First-principles data

1. Mo$_3$Ta$_2$Mg$_2$Si$_2$N$_{10}$ (R3m), (0001) facet: DFT (r2SCAN) surface energy σ 0.0 J m⁻²
2. BeTa$_2$Si$_2$ (P4/mbm): DFT (r2SCAN) mean atomic volume 14 Å3/atom
3. Pt$_5$Mg$_5$CuBiLa$_{12}$O$_{36}$ (P$\bar{1}$): hybrid DFT (HSE06) computed VBM–CBM gap 1.4 eV
4. Zr$_4$ON$_3$ (Cmmm), (130) facet: DFT (r2SCAN) surface energy σ 1.9 J m⁻²
5. In$_6$Pt$_4$IrLi$_5$ (F$\bar{4}$3m), (311) facet: r2SCAN+rVV10 surface energy σ 1.2 J m⁻²
6. Hf$_3$SiO$_8$ (C2): DFT (r2SCAN) formation energy -3.6 eV/atom
7. Pt$_2$Ba$_3$O$_7$ (Cc): DFT (r2SCAN) G-modulus 33 GPa, Young's modulus 86 GPa
8. NaLiCuPO4 (P32): hybrid DFT (HSE06) mean atomic volume 12 Å3/atom
9. Ta$_5$C$_4$N (P6$_3$/mmc): DFT (r2SCAN) ρ 14.47 g/cm^3, formation energy ΔE$_{cp}$ relative to the most competing phases 57 meV per atom, cohesive energy of the solid 8.27 eV/atom, total DOS at the Fermi energy 0.26 per eV per atom
10. CuSi$_2$N$_3$ (Cmc2$_1$): DFT (r2SCAN) mean atomic volume 10 Å3/atom
11. NaKC$_2$ (Pnma), neutral V$_{\mathrm{K}}$ defect, in the potassium-rich limit: DFT (r2SCAN) E$_{form}$ 3.5 eV
12. Y$_2$Ge$_3$Te$_6$ (C2/m): derived from HSE06, and from the study of doping limits (r2SCAN+rVV10, against HSE06's band edges) width of the Fermi-level window between the doping limits -0.30 eV